[r2SCAN+rVV10] vacuum-separated ZrO2 (001) slab containing 6 cation planes and constructed from the tetragonal structure (space group P42/nmc), Miller indices based on a 3.6 × 3.6 × 5.2 Å unit cell, relaxed in-plane lattice constants, areas taken before relaxation, unpassivated (remark: not checked against measurements; the film left that phase as it relaxed, and what it became depends on the search): cation interlayer distance d_1,2, counted from the surface and averaged over the two sides of the slab = 2.474 Å, cation interlayer distance d_2,3, counted from the surface and averaged over the two sides of the slab = 2.753 Å, cation interlayer distance d_3,4, counted from the surface and averaged over the two sides of the slab = 2.463 Å
[r2SCAN+rVV10] freestanding (010)-oriented monoclinic Hf0.5Zr0.5O2 (P21/c) thin film with a thickness of 4 cation layers, Hf and Zr alternating from plane to plane, clean and uncapped (remark: not checked against measurements; the film left that phase as it relaxed, and what it became depends on the search): cation interlayer distance d_1,2, counted from the surface and averaged over the two sides of the slab = 2.401 Å, cation interlayer distance d_2,3, counted from the surface and averaged over the two sides of the slab = 2.734 Å
[r2SCAN+rVV10] substrate-free ultrathin HfO2 film (polar orthorhombic Pmn21 parent phase, (110) orientation, 5 cation layers), indexing cell 3.4 × 5.1 × 3.8 Å, biaxial strain: +3%, adsorbates: none (remark: not checked against measurements): cation interlayer distance d_1,2, counted from the surface and averaged over the two sides of the slab = 2.734 Å, cation interlayer distance d_2,3, counted from the surface and averaged over the two sides of the slab = 2.756 Å
[r2SCAN+rVV10] wurtzite GaN (0001) slab model (space group P63mc, 10 cation layers, no substrate), 2×2 in-plane cell, positive termination decorated with F⁻ and negative termination with H⁺, 3 of each per 35 Å² (remark: not checked against measurements): interplanar spacing of cation planes 1 and 2, indexed from the surface the polarization points toward = 2.592 Å, interplanar spacing of cation planes 2 and 3, indexed from the surface the polarization points toward = 2.596 Å, interplanar spacing of cation planes 3 and 4, indexed from the surface the polarization points toward = 2.595 Å, interplanar spacing of cation planes 4 and 5, indexed from the surface the polarization points toward = 2.594 Å, interplanar spacing of cation planes 5 and 6, indexed from the surface the polarization points toward = 2.593 Å, interplanar spacing of cation planes 6 and 7, indexed from the surface the polarization points toward = 2.593 Å
[r2SCAN+rVV10] a free-standing (100) film of 8 cation layers cut from body-centred tetragonal (P42/mnm) AlN, indexed on a 5.3 × 5.3 × 3.1 Å cell, bare (remark: not checked against measurements): cation interlayer distance d_1,2, counted from the surface and averaged over the two sides of the slab = 2.498 Å, cation interlayer distance d_2,3, counted from the surface and averaged over the two sides of the slab = 2.609 Å, cation interlayer distance d_3,4, counted from the surface and averaged over the two sides of the slab = 2.630 Å, cation interlayer distance d_4,5, counted from the surface and averaged over the two sides of the slab = 2.634 Å
[r2SCAN+rVV10] substrate-free film with 2 layers of cations cut parallel to (001) from a theta-phase Al2O3 crystal (C2/m), indices based on a 11.8 × 2.9 × 5.6 Å unit cell, bare surfaces (remark: not checked against measurements; the film left that phase as it relaxed, and what it became depends on the search): cation interlayer distance d_1,2, counted from the surface and averaged over the two sides of the slab = 2.837 Å
[r2SCAN+rVV10] wurtzite ZnO (10-10) slab model (space group P63mc, 2 cation layers, no substrate), pristine surface (remark: not checked against measurements; the film left that phase as it relaxed, and what it became depends on the search): cation interlayer distance d_1,2, counted from the surface and averaged over the two sides of the slab = 2.646 Å